PdAuO2 (space group P63/mmc), neutral Pd vacancy, 32-atom cell; HSE06 hybrid DFT; DOS near EF (about ±0.4 eV) 0.291 states/eV per atom
Fe2Co2PtNi3 (space group Pmm2), neutral Ni-on-Co antisite (next to 2 Co, 4 Fe, 4 Ni and 2 Pt), 32-atom cell; optPBE-vdW; DOS near EF (about ±0.4 eV) 0.904 states/eV per atom; spin polarization ratio near the Fermi energy -50.72 %; net spin magnetisation per cell 43.57 μB; max. atomic spin moment ms 2.890 μB
L12 Ru₃Nb (space group Pm3̄m, No. 221), Zr atom occupying a Nb lattice site (ZrNb), 11.1% Zr; TASK; DOS near EF (about ±0.4 eV) 1.018 states/eV per atom
TaIrCoAl (space group P4mm), neutral Al-on-Ta antisite, 32-atom cell; r2SCAN+rVV10; DOS near EF (about ±0.4 eV) 0.581 states/eV per atom
Ga₄Au₆Sr (space group P6̄m2, No. 187); DFT (PBEsol); DOS near EF (about ±0.4 eV) 0.336 states/eV per atom
AlCo₃Sc₂ (space group R3̄m, No. 166); DFT (PBEsol); DOS near EF (about ±0.4 eV) 1.249 states/eV per atom
TaHf₂Se₃Te₃ (space group P3m1, No. 156), neutral Te self-interstitial (Teᵢ), 36-atom cell; HSE06+D3(BJ) (remark: doubtful: a reported test of magnetic order or of stability may not show what is said of it); DOS near EF (about ±0.4 eV) 0.175 states/eV per atom
Mo₆NaSe₈ (space group R3̄, No. 148), neutral Mo vacancy (VMo), 30-atom cell; DFT (PBEsol); DOS near EF (about ±0.4 eV) 0.496 states/eV per atom
NiRh₂YB (space group P2/m, No. 10); optB88-vdW; DOS near EF (about ±0.4 eV) 0.154 states/eV per atom
LaYRu4 (space group F-43m); optPBE-vdW; DOS near EF (about ±0.4 eV) 1.381 states/eV per atom
Mo₅Ta₃ (space group Im3̄m, No. 229); DFT (PBEsol); DOS near EF (about ±0.4 eV) 0.580 states/eV per atom
Si₆CGe₅ (space group Pm, No. 6), H atom occupying a Ge lattice site (HGe) (site 2 of 5), 1 in 20; DFT-LDA; DOS near EF (about ±0.4 eV) 0.153 states/eV per atom
Al₃Cu₃Pt (space group R3m, No. 160); r2SCAN+SOC; DOS near EF (about ±0.4 eV) 0.325 states/eV per atom
Pd₄La₂Ge₃Si (space group P4̄m2, No. 115); optB88-vdW; DOS near EF (about ±0.4 eV) 0.518 states/eV per atom
Ti₅HfN₄ (space group P1̄, No. 2), C atom occupying a N lattice site (CN) (next to 1 Hf and 5 Ti), 1 in 12; GAM; DOS near EF (about ±0.4 eV) 0.541 states/eV per atom
Al₁₉MgMo₄ (space group P1, No. 1), middle pair; HSE06 hybrid DFT; DOS near EF (about ±0.4 eV) 0.146 states/eV per atom